Calculated properties

| Crystal | Space group | Case | Method | Remark | Result |
|---|---|---|---|---|---|
| trigonal Ti2Ni4ZnAl | P-3m1, #164 | at the lattice parameters of Hf2Ni4ZnAl | SevenNet-0 (machine-learned potential) | - | G_Hill 31.95 GPa; E_Hill 87.33 GPa; elastic constant C11 153.8 GPa; elastic constant C12 90.30 GPa; elastic constant C13 78.79 GPa; elastic constant C33 180.1 GPa |
| hexagonal Nb2Cr3N5 | P-6m2, #187 | - | PET-OMat-S (machine-learned potential) | - | G_Hill 162.6 GPa; E_Hill 407.7 GPa; elastic constant C11 471.3 GPa; elastic constant C12 154.2 GPa; elastic constant C13 137.0 GPa; elastic constant C33 720.0 GPa |
| rhombohedral LuSiO | R-3m, #166 | - | MACE-MPA-0 (machine-learned potential) | - | G_Hill 79.80 GPa; E_Hill 200.3 GPa; elastic constant C11 253.3 GPa; elastic constant C12 92.41 GPa; elastic constant C13 81.63 GPa; elastic constant C33 214.2 GPa |
| Ti2CoAl2 | R3m | - | SevenNet-0 (machine-learned potential) | - | G_Hill 13.09 GPa; E_Hill 38.04 GPa; elastic constant C11 151.7 GPa; elastic constant C12 116.2 GPa; elastic constant C13 119.3 GPa; elastic constant C33 241.0 GPa |
| BaHSI | P63mc | - | LDA | - | G_Hill 4.29 GPa; E_Hill 12.12 GPa; elastic constant C11 29.43 GPa; elastic constant C12 26.99 GPa; elastic constant C13 15.63 GPa |
| InAl4P4N | Imm2 | - | r2SCAN | - | G_Hill 52.76 GPa; E_Hill 134.3 GPa; Poisson's ratio (Voigt–Reuss–Hill average) 0.273; Vickers hardness (empirical model) 7.967 GPa; aggregate compressional wave velocity VP 7.345 km s⁻¹ |
| Sn2BO3Br | P321 | on the lattice of Pb2BO3Br | r2SCAN | - | G_Hill 13.51 GPa; E_Hill 34.76 GPa; elastic constant C11 66.15 GPa; elastic constant C12 37.21 GPa; elastic constant C13 8.90 GPa |
| trigonal CaPdPO6 | P312, #149 | - | SevenNet-0 (machine-learned potential) | - | G_Hill 41.45 GPa; E_Hill 110.7 GPa; elastic constant C11 236.4 GPa; elastic constant C12 145.1 GPa; elastic constant C13 59.48 GPa; elastic constant C33 118.4 GPa |
| monoclinic MnNi2 | Cm, #8 | - | SevenNet-0 (machine-learned potential) | - | G_Hill 45.01 GPa; E_Hill 122.8 GPa; Poisson's ratio (Voigt–Reuss–Hill average) 0.364; aggregate compressional wave velocity VP 5.054 km s⁻¹; polycrystalline transverse sound velocity 2.335 km s⁻¹; θD from elastic constants 346.4 K |
| Ir7In | Fm-3m | - | PBEsol | - | G_Hill 184.4 GPa; E_Hill 467.7 GPa; elastic constant C11 515.8 GPa; elastic constant C12 247.2 GPa; elastic constant C44 227.9 GPa; Poisson's ratio (Voigt–Reuss–Hill average) 0.269 |
| hexagonal RbKNaBi | P63mc, #186 | - | PBEsol | - | G_Hill 8.00 GPa; E_Hill 19.88 GPa; elastic constant C11 26.56 GPa; elastic constant C12 8.73 GPa; elastic constant C13 6.38 GPa; elastic constant C33 21.15 GPa |
| cubic LiZrPdGa | P-43m, #215 | - | MACE-MPA-0 (machine-learned potential) | - | G_Hill 33.43 GPa; E_Hill 89.30 GPa; elastic constant C11 111.4 GPa; elastic constant C12 80.14 GPa; elastic constant C44 55.28 GPa; Poisson's ratio (Voigt–Reuss–Hill average) 0.336 |
| monoclinic Y6ScAlN8 | P2/m, #10 | - | SevenNet-l3i5 (machine-learned potential) | - | G_Hill 93.83 GPa; E_Hill 236.2 GPa; Poisson's ratio (Voigt–Reuss–Hill average) 0.258; aggregate compressional wave velocity VP 7.276 km s⁻¹; polycrystalline transverse sound velocity 4.153 km s⁻¹; θD from elastic constants 574.4 K |
| orthorhombic In2STe2 | Imm2, #44 | - | PBEsol | - | G_Hill 12.98 GPa; E_Hill 32.45 GPa; Poisson's ratio (Voigt–Reuss–Hill average) 0.251; aggregate compressional wave velocity VP 2.698 km s⁻¹; polycrystalline transverse sound velocity 1.556 km s⁻¹ |
| Ag2Co2PtAl5 | C2/m | - | PET-OMat-S (machine-learned potential) | - | G_Hill 39.29 GPa; E_Hill 107.3 GPa; Poisson's ratio (Voigt–Reuss–Hill average) 0.366; aggregate compressional wave velocity VP 4.887 km s⁻¹; polycrystalline transverse sound velocity 2.248 km s⁻¹; θD from elastic constants 311.6 K |
| orthorhombic Ni5Cu7 | Cmmm, #65 | - | SevenNet-l3i5 (machine-learned potential) | - | G_Hill 61.34 GPa; E_Hill 165.2 GPa; Poisson's ratio (Voigt–Reuss–Hill average) 0.346; aggregate compressional wave velocity VP 5.356 km s⁻¹; polycrystalline transverse sound velocity 2.597 km s⁻¹; θD from elastic constants 388.0 K |
| RbNa2Bi | Pmmn | - | SG4 | - | G_Hill 6.33 GPa; E_Hill 15.94 GPa; Poisson's ratio (Voigt–Reuss–Hill average) 0.260; aggregate compressional wave velocity VP 2.278 km s⁻¹; polycrystalline transverse sound velocity 1.298 km s⁻¹; θD from elastic constants 128.2 K |
| tetragonal Ba2Al2P2O | I4/mmm, #139 | - | MACE-MPA-0 (machine-learned potential) | - | G_Hill 12.60 GPa; E_Hill 34.49 GPa; elastic constant C11 71.65 GPa; elastic constant C12 58.16 GPa; elastic constant C13 23.24 GPa; elastic constant C33 58.15 GPa |
| orthorhombic MnCo5Ga6 | Cmmm, #65 | - | PET-OMat-S (machine-learned potential) | - | G_Hill 45.29 GPa; E_Hill 122.6 GPa; Poisson's ratio (Voigt–Reuss–Hill average) 0.353; aggregate compressional wave velocity VP 4.772 km s⁻¹; polycrystalline transverse sound velocity 2.275 km s⁻¹; θD from elastic constants 331.4 K |
| monoclinic Cd3SbCl3 | Pm, #6 | - | PET-OMat-S (machine-learned potential) | - | G_Hill 6.64 GPa; E_Hill 17.16 GPa; Poisson's ratio (Voigt–Reuss–Hill average) 0.292; aggregate compressional wave velocity VP 2.491 km s⁻¹; polycrystalline transverse sound velocity 1.350 km s⁻¹; θD from elastic constants 134.8 K |
| tetragonal BeCdGe2As4 | I-42m, #121 | - | PET-MAD-S 1.6 (machine-learned potential) | - | G_Hill 36.37 GPa; E_Hill 91.91 GPa; elastic constant C11 101.3 GPa; elastic constant C12 46.35 GPa; elastic constant C13 48.67 GPa; elastic constant C33 93.60 GPa |
| monoclinic NiPd3Ge4 | Pm, #6 | - | SevenNet-l3i5 (machine-learned potential) | - | G_Hill 25.71 GPa; E_Hill 72.08 GPa; Poisson's ratio (Voigt–Reuss–Hill average) 0.402; aggregate compressional wave velocity VP 4.241 km s⁻¹; polycrystalline transverse sound velocity 1.717 km s⁻¹; θD from elastic constants 230.2 K |
| hexagonal MnNi5 | P-62m, #189 | - | PET-OMat-S (machine-learned potential) | - | G_Hill 76.12 GPa; E_Hill 184.3 GPa; elastic constant C11 222.4 GPa; elastic constant C12 73.99 GPa; elastic constant C13 27.09 GPa; elastic constant C33 253.7 GPa |
| orthorhombic Ta7Mo | Pmmm, #47 | - | MACE-MPA-0 (machine-learned potential) | - | G_Hill 45.12 GPa; E_Hill 126.6 GPa; Poisson's ratio (Voigt–Reuss–Hill average) 0.403; aggregate compressional wave velocity VP 4.187 km s⁻¹; polycrystalline transverse sound velocity 1.689 km s⁻¹; θD from elastic constants 217.8 K |
| triclinic Zn2Cd3Hg3Se2Te6 | P1, #1 | - | MACE-MPA-0 (machine-learned potential) | - | G_Hill 14.49 GPa; E_Hill 38.48 GPa; Poisson's ratio (Voigt–Reuss–Hill average) 0.328; aggregate compressional wave velocity VP 3.022 km s⁻¹; polycrystalline transverse sound velocity 1.530 km s⁻¹; θD from elastic constants 158.5 K |
| tetragonal Sc2Rh4SnGe | P4/nmm, #129 | - | PET-OMat-S (machine-learned potential) | - | G_Hill 68.14 GPa; E_Hill 178.8 GPa; elastic constant C11 226.2 GPa; elastic constant C12 123.1 GPa; elastic constant C13 126.9 GPa; elastic constant C33 223.3 GPa |
| tetragonal CSe2 | P42/mnm, #136 | - | r2SCAN+D3(BJ) | doubtful: it relaxed to a cell whose proportions differ from the given one's by over 8% | G_Hill 2.24 GPa; E_Hill 5.93 GPa; Poisson's ratio (Voigt–Reuss–Hill average) 0.326 |
| orthorhombic Pd4Mn5 | Immm, #71 | - | MACE-MPA-0 (machine-learned potential) | not the ground state | G_Hill 41.44 GPa; E_Hill 107.8 GPa; Poisson's ratio (Voigt–Reuss–Hill average) 0.300; aggregate compressional wave velocity VP 4.105 km s⁻¹; polycrystalline transverse sound velocity 2.194 km s⁻¹; θD from elastic constants 295.8 K |
| tetragonal CrCuAl | I4mm, #107 | - | MACE-MPA-0 (machine-learned potential) | not the ground state; doubtful: it relaxed to a cell whose proportions differ from the given one's by over 8% | G_Hill 40.28 GPa; E_Hill 106.7 GPa; elastic constant C11 172.8 GPa; elastic constant C12 38.84 GPa; elastic constant C13 130.3 GPa; elastic constant C33 176.4 GPa |
| monoclinic MoCo2IrSi5 | Cm, #8 | - | MACE-MPA-0 (machine-learned potential) | - | G_Hill 49.09 GPa; E_Hill 134.5 GPa; Poisson's ratio (Voigt–Reuss–Hill average) 0.370; aggregate compressional wave velocity VP 5.840 km s⁻¹; polycrystalline transverse sound velocity 2.652 km s⁻¹; θD from elastic constants 365.5 K |
| trigonal MgGeTeO6 | P312, #149 | - | r2SCAN | - | G_Hill 81.03 GPa; E_Hill 203.9 GPa; elastic constant C11 336.9 GPa; elastic constant C12 134.9 GPa; elastic constant C13 60.57 GPa |
| monoclinic NaHS | P21/m, #11 | - | r2SCAN | - | G_Hill 11.03 GPa; E_Hill 28.52 GPa; Poisson's ratio (Voigt–Reuss–Hill average) 0.293; aggregate compressional wave velocity VP 4.539 km s⁻¹; polycrystalline transverse sound velocity 2.456 km s⁻¹ |